DFT results

## Fr3Sb2Br9 [P-3m1]
r2SCAN+SOC results
valence spin splitting: 0.00 meV
valence spin splitting coefficient α: 0.00 eV Å
conduction spin splitting: 0.00 meV
conduction spin splitting coefficient α: 0.00 eV Å